Computed values

According to r2SCAN meta-GGA, BaNb2O4 (Pbcm) has an electron density of states mass of 4.5 m_e, an effective density of conduction states at 300 K of 2.4e+20 per cm³, a distance to the next conduction band of 0.00 eV, a hole mass of 0.61 m_e, a hole density of states mass of 0.58 m_e and an effective density of valence states at 300 K of 1.1e+19 per cm³.